First-principles data

At the PET-MAD-S 1.6 (machine-learned potential) level, ZrTiN2 (P-6m2) ((0001) biaxial strain, ε = +0.75%) (remark: without LO-TO splitting) shows a top optical phonon of 669 cm-1.
According to PET-MAD-S 1.6 (machine-learned potential), Sc2CN (P4/mmm) (remark: without LO-TO splitting) has a top optical phonon of 508 cm-1.
According to PET-OMat-S (machine-learned potential), Co9Mn5 (P3m1) (remark: without LO-TO splitting) has a top optical phonon of 281 cm-1.
At the PBE level, ZrCoAs (F-43m) (remark: without LO-TO splitting) shows a top optical phonon of 247 cm-1.